First-principles data

## GaP(110) (F-43m)/ZnSe(110) (F-43m) heterostructure
r2SCAN+rVV10 results
remark: this method missed its lab check
band offset CBM(GaP) − CBM(ZnSe): 0.29 eV

## F-43m AlAs(100) on F-43m ZnSe(100), fit 2
r2SCAN+rVV10 results
remark: this method missed its lab check
band offset CBM(AlAs) − CBM(ZnSe): -0.07 eV

## Si(110) (Fd-3m)/GaAs(110) (F-43m) heterostructure
r2SCAN+rVV10 results
remark: this method missed its lab check
band offset CBM(Si) − CBM(GaAs): -0.44 eV
experiment: the interface of Si with GaAs: conduction band offset 0.19 eV (in size, (110) face, amorphous Si on GaAs(110), photoemission)

## P63mc GaN(11-20) on Fd-3m C(100)
r2SCAN+rVV10 results
remark: this method missed its lab check
band offset CBM(GaN) − CBM(C): -3.47 eV
experiment: C on GaN: Schottky barrier for electrons 0.73 eV (transferred CVD graphene contact, zero bias, thermionic emission J-V-T)

## CuAlTe2(110) (I-42d)/GaSb(110) (F-43m) heterostructure
HSE06 results
remark: this method missed its lab check
band offset CBM(CuAlTe2) − CBM(GaSb): 0.86 eV

## Ge(110) (Fd-3m)/ZnSe(110) (F-43m) heterostructure
r2SCAN+rVV10 with dielectric-dependent hybrid r2SCAN band edges results
remark: this method missed its lab check
band offset CBM(Ge) − CBM(ZnSe): -0.39 eV
experiment: the interface of Ge with ZnSe: conduction band offset 0.51 eV (in size, average value, amorphous and crystalline Ge, photoemission)

## GaN(100) (F-43m)/BP(100) (F-43m) heterostructure, fit 2
r2SCAN+rVV10 with HSE06 band edges results
remark: this method missed its lab check
band offset CBM(GaN) − CBM(BP): -0.88 eV

## Fd-3m Ge(110) on I-42d CuGaSe2(110)
r2SCAN+rVV10 with HSE06 band edges results
remark: this method missed its lab check
band offset CBM(Ge) − CBM(CuGaSe2): 0.26 eV

## AlAs(110) (F-43m)/BeTe(110) (F-43m) heterostructure
r2SCAN+rVV10 results
remark: this method missed its lab check
band offset CBM(AlAs) − CBM(BeTe): -0.67 eV

## CuInS2(110) (I-42d)/GaP(110) (F-43m) heterostructure
r2SCAN+rVV10 results
remark: this method missed its lab check
band offset CBM(CuInS2) − CBM(GaP): -1.11 eV

## F-43m AlAs(110) on Fd-3m Si(110)
r2SCAN+rVV10 with HSE06 band edges results
remark: this method missed its lab check
band offset CBM(AlAs) − CBM(Si): 0.31 eV

## I-42d CuAlTe2(110) on F-43m InAs(110)
HSE06 results
remark: this method missed its lab check
band offset CBM(CuAlTe2) − CBM(InAs): 1.88 eV

## GaSb(110) (F-43m)/AlSb(110) (F-43m) heterostructure
HSE06 results
remark: this method missed its lab check
band offset CBM(GaSb) − CBM(AlSb): -0.47 eV
experiment: the interface of GaSb with AlSb: conduction band offset 0.51 eV (in size, (100) face, AlSb on GaSb(100), photoemission)

## ZnTe(100) (F-43m)/CdSe(100) (F-43m) heterostructure, fit 3
HSE06 results
remark: this method missed its lab check
band offset CBM(ZnTe) − CBM(CdSe): 1.55 eV
experiment: the interface of ZnTe with CdSe (zincblende): conduction band offset 1.22 eV (in size, film, type II alignment, x-ray photoelectron spectroscopy)

## F-43m InP(110) on F-43m BeTe(110)
HSE06 results
remark: this method missed its lab check
band offset CBM(InP) − CBM(BeTe): -1.20 eV

## CuAlS2(110) (I-42d)/ZnS(110) (F-43m) heterostructure
HSE06 results
remark: this method missed its lab check
band offset CBM(CuAlS2) − CBM(ZnS): 0.42 eV